Computed values

formula & case & functional & remark & d(Cl–W) [Å] & Δz above the uppermost heavy atom of the adsorbate-free surface [Å] \\
\hline
monoclinic HfO₂(1̄11) hydroxylated to 2.3 bridged and 2.3 terminal OH groups/nm² & Cl atom (bonded to W) of intact adsorbed WCl6, adsorption density 0.76 nm⁻² & r2SCAN+rVV10 & at best metastable, as a reacted form is lower; a bond of the surface opens & 2.34 & 3.2 \\